Calculated properties

At the r2SCAN+rVV10 level, a surface Al atom (bonded to 5 O; 1.5 Å below the adsorbate-free surface's top heavy atom) beside reacted BCl3 (split into BCl2 (on Al and O) and Cl (on Al)) on bare α-Al2O3(0001) (coverage 0.73 per nm²) (remark: other products may be lower) shows a length of the shortest aluminum–oxygen bond of 1.80 Å and an Al-O bond length (max) of 1.88 Å.